DFT results

formula, symmetry, case, theory, remark, result
m-hafnia, -, "Sc on the Hf site paired with Sc on the Hf site, charge -1, spin 1/2, about C1 symmetry, nucleus: O with 2 Hf at 2.02 to 2.11 Å and 1 Sc at 2.06 Å, 2.77 Å from the atom with the most spin", PBEsol on HSE06 geometries, this charge is never the stable one, ¹⁷O isotropic hyperfine coupling constant -5.16 MHz; ¹⁷O anisotropic hfi parameter (A∥ − a)/2 -9.33 MHz; ¹⁷O CQ 0.91 MHz; integrated spin magnetization in the atom's Voronoi volume 0.060 electrons
rutile titania, -, "Pt on the Ti site, charge -1, spin 1/2, about D2h symmetry, nucleus: O with 2 Ti at 1.91 to 1.95 Å and 1 Pt at 2.02 Å, 2.02 Å from the atom with the most spin, mean of 4 alike", r²SCAN on HSE06 geometries, in a test radical the isotropic part was over 25% off the all-electron value, ¹⁷O isotropic hyperfine coupling constant -12.2 MHz; ¹⁷O anisotropic hfi parameter (A∥ − a)/2 -0.96 MHz
zirconium orthosilicate, I4_1/amd, "La on the Zr site, charge 0, spin 1/2, about C1 symmetry, nucleus: O with 1 Si at 1.66 Å and 2 Zr at 2.21 to 2.30 Å, 2.27 Å from the atom with the most spin", PBEsol on HSE06 geometries, the defect's images may have set the spin's place, ¹⁷O isotropic hyperfine coupling constant -32.6 MHz; ¹⁷O anisotropic hfi parameter (A∥ − a)/2 -48.2 MHz; integrated spin magnetization in the atom's Voronoi volume 0.304 electrons
rutile stannic oxide, -, "Al on the Sn site paired with N on the O site, charge -1, spin 1/2, about C2v symmetry, nucleus: O with 3 Sn at 2.05 to 2.07 Å, 3.22 Å from the atom with the most spin, mean of 2 alike", PBEsol on HSE06 geometries, -, ¹⁷O isotropic hyperfine coupling constant 2.60 MHz; ¹⁷O anisotropic hfi parameter (A∥ − a)/2 0.29 MHz; ¹⁷O CQ 6.23 MHz; integrated spin magnetization in the atom's Voronoi volume -0.004 electrons
alpha-aluminum oxide, R-3c, "Y on the Al site paired with the O vacancy, charge -1, spin 1/2, about C1 symmetry, nucleus: O with 4 Al at 1.84 to 2.05 Å, 2.99 Å from the atom with the most spin", PBEsol on HSE06 geometries, -, ¹⁷O isotropic hyperfine coupling constant -55.0 MHz; ¹⁷O anisotropic hfi parameter (A∥ − a)/2 -4.60 MHz; ¹⁷O CQ 2.43 MHz; integrated spin magnetization in the atom's Voronoi volume 0.040 electrons
wurtzite zinc(II) oxide, -, "Pd on the Zn site, charge +2, spin 1, about C3v symmetry, nucleus: O with 1 Pd at 2.00 Å and 3 Zn at 2.01 to 2.06 Å, 2.0 Å from the atom with the most spin, mean of 3 alike", DD-PBE0 on HSE06 geometries, -, ¹⁷O isotropic hyperfine coupling constant -24.4 MHz; ¹⁷O anisotropic hfi parameter (A∥ − a)/2 -16.7 MHz; ¹⁷O CQ -5.91 MHz; integrated spin magnetization in the atom's Voronoi volume 0.317 electrons
alpha-quartz SiO2, P3221, "Hg on Si's site, charge -1, spin 1/2, about C2 symmetry, nucleus: O with 2 Si at 1.62 to 1.63 Å, 4.41 Å from the atom with the most spin, mean of 2 alike", HSE06, -, ¹⁷O isotropic hyperfine coupling constant -0.59 MHz; ¹⁷O anisotropic hfi parameter (A∥ − a)/2 -2.50 MHz; ¹⁷O CQ -4.94 MHz; asymmetry parameter η 0.39; integrated spin magnetization in the atom's Voronoi volume 0.013 electrons; atomic p spin population ρp (PAW sphere) 0.012 electrons
beta-Ga2O3, C2/m, "Fe on Ga's site next to Sn on Ga's site, charge +1, spin 5/2, on the Ga site with 6 O at a mean 2.00 Å and the Ga site with 6 O at a mean 2.00 Å, about C1 symmetry, nucleus: O with 2 Ga at 1.89 to 2.13 Å, 1 Sn at 2.09 Å and 1 Fe at 2.10 Å, 2.1 Å from the atom with the most spin", DD-PBE0 on HSE06 geometries, -, ¹⁷O isotropic hyperfine coupling constant -9.05 MHz; ¹⁷O anisotropic hfi parameter (A∥ − a)/2 -2.63 MHz; ¹⁷O CQ -2.59 MHz; integrated spin magnetization in the atom's Voronoi volume 0.069 electrons
baddeleyite (zirconium dioxide), -, "Nb on the Zr site paired with Y on the Zr site, charge -1, spin 1/2, about C1 symmetry, nucleus: O with 1 Zr at 2.01 Å, 1 Nb at 2.03 Å and 1 Y at 2.29 Å, 2.03 Å from the atom with the most spin", HSE06, -, ¹⁷O isotropic hyperfine coupling constant 3.63 MHz; ¹⁷O anisotropic hfi parameter (A∥ − a)/2 -4.14 MHz; ¹⁷O CQ -1.82 MHz; asymmetry parameter η 0.81; integrated spin magnetization in the atom's Voronoi volume 0.035 electrons; atomic p spin population ρp (PAW sphere) 0.006 electrons
hexagonal lanthana, -, "Al on the La site paired with an O interstitial, charge +1, spin 1/2, about C1 symmetry, nucleus: O with 1 O at 1.34 Å and 3 La at 2.57 to 3.18 Å, part of the defect and with the most spin", DD-PBE0 on HSE06 geometries, -, ¹⁷O isotropic hyperfine coupling constant -46.3 MHz; ¹⁷O anisotropic hfi parameter (A∥ − a)/2 -98.7 MHz; ¹⁷O CQ 15.9 MHz; integrated spin magnetization in the atom's Voronoi volume 0.549 electrons
MgO, Fm-3m, "B on Mg's site next to N on O's site, charge -1, spin 1/2, about Cs symmetry, nucleus: O with 6 Mg at 2.02 to 2.12 Å, 4.02 Å from the atom with the most spin", PBEsol on HSE06 geometries, this charge is never the stable one, ¹⁷O isotropic hyperfine coupling constant -14.1 MHz; ¹⁷O anisotropic hfi parameter (A∥ − a)/2 -0.49 MHz; ¹⁷O CQ 0.33 MHz; integrated spin magnetization in the atom's Voronoi volume 0.005 electrons
tetragonal STO, I4/mcm, "Rh on the Ti site, charge +1, spin 1, about C1 symmetry, nucleus: O with 1 Ti at 1.93 Å, 1 Rh at 1.99 Å and 2 Sr at 2.67 to 2.70 Å, 1.99 Å from the atom with the most spin", DD-PBE0 on HSE06 geometries, some of the distortion may be the host's own, ¹⁷O isotropic hyperfine coupling constant -0.17 MHz; ¹⁷O anisotropic hfi parameter (A∥ − a)/2 -2.67 MHz; ¹⁷O CQ -5.53 MHz; integrated spin magnetization in the atom's Voronoi volume 0.023 electrons
quartz-type germania, -, "Hf on the Ge site paired with the Ge vacancy, charge -1, spin 1/2, about C1 symmetry, nucleus: O with 1 O at 1.31 Å and 1 Hf at 2.57 Å, part of the defect and with the most spin", r²SCAN on HSE06 geometries, in a test radical the isotropic part was over 25% off the all-electron value, ¹⁷O isotropic hyperfine coupling constant -86.5 MHz; ¹⁷O anisotropic hfi parameter (A∥ − a)/2 -112 MHz
hafnon (hafnium orthosilicate), -, "Sn on the Hf site, charge +1, spin 1/2, about C1 symmetry, nucleus: O with 1 Si at 1.61 Å, 1 Sn at 2.22 Å and 1 Hf at 2.26 Å, 2.52 Å from the atom with the most spin", r²SCAN on HSE06 geometries, in a test radical the isotropic part was over 25% off the all-electron value, ¹⁷O isotropic hyperfine coupling constant -5.37 MHz; ¹⁷O anisotropic hfi parameter (A∥ − a)/2 -8.89 MHz
ordered Hf0.5Zr0.5O2, Pc, "W on the Hf site paired with a H interstitial defect, polar orthorhombic phase, Hf and Zr in alternate (001) planes, charge -1, spin 1, about C1 symmetry, nucleus: O with 1 W at 2.10 Å, 1 Hf at 2.14 Å and 1 Zr at 2.14 Å, 2.1 Å from the atom with the most spin", HSE06, -, ¹⁷O isotropic hyperfine coupling constant -0.19 MHz; ¹⁷O anisotropic hfi parameter (A∥ − a)/2 -2.92 MHz; ¹⁷O CQ -2.46 MHz; asymmetry parameter η 0.86; integrated spin magnetization in the atom's Voronoi volume 0.065 electrons; atomic p spin population ρp (PAW sphere) 0.018 electrons
cubic yttria, Ia-3, "N on the O site paired with N on the O site, charge +1, spin 1/2, about C2 symmetry, nucleus: O with 4 Y at 2.23 to 2.34 Å, 4.63 Å from the atom with the most spin, mean of 4 alike", DD-PBE0 on HSE06 geometries, -, ¹⁷O isotropic hyperfine coupling constant -2.40 MHz; ¹⁷O anisotropic hfi parameter (A∥ − a)/2 -0.71 MHz; ¹⁷O CQ -0.84 MHz; integrated spin magnetization in the atom's Voronoi volume 0.004 electrons